Calculated properties

CsRb4NaBi2 in P-6m2 by r2SCAN+rVV10 => reflectance at 450 nm 30 %, reflectance at 550 nm 33 %, reflectance at 633 nm 32 %, reflectance at 650 nm 30 %
Sc6Si2Te3Se in C2/m by r2SCAN meta-GGA => reflectance at 450 nm 36 %, reflectance at 550 nm 36 %, reflectance at 633 nm 41 %, reflectance at 650 nm 42 %
YAl2Sn2 in Cmcm by r2SCAN meta-GGA => reflectance at 450 nm 72 %, reflectance at 550 nm 71 %, reflectance at 633 nm 73 %, reflectance at 650 nm 74 %
Pd7In in I4/mmm by r2SCAN meta-GGA => reflectance at 450 nm 61 %, reflectance at 550 nm 64 %, reflectance at 633 nm 68 %, reflectance at 650 nm 69 %
Sc2Pd7Au3 in Fmmm by r2SCAN meta-GGA => reflectance at 450 nm 54 %, reflectance at 550 nm 53 %, reflectance at 633 nm 56 %, reflectance at 650 nm 57 %
BaNiRhSn2 in I-4m2 by r2SCAN meta-GGA => reflectance at 450 nm 41 %, reflectance at 550 nm 45 %, reflectance at 633 nm 47 %, reflectance at 650 nm 45 %
Pd15AuIn4 in P4/mmm by r2SCAN meta-GGA => reflectance at 450 nm 56 %, reflectance at 550 nm 64 %, reflectance at 633 nm 60 %, reflectance at 650 nm 61 %
BaPtZn in Pnma by r2SCAN meta-GGA => reflectance at 450 nm 42 %, reflectance at 550 nm 49 %, reflectance at 633 nm 59 %, reflectance at 650 nm 59 %